Calculated properties

Within PBEsol on rescaled r2SCAN geometries, the C_i–S_Ru defect pair in ruthenium [P63/mmc] (96-site supercell, pair distance 1.77 Å, no shared host neighbors, C coordinated to 4 Ru) (remark: not checked against measurements; the interaction reaches far, so further shells and periodic images may matter) is found to have a binding energy (positive for attraction) of 0.645 eV.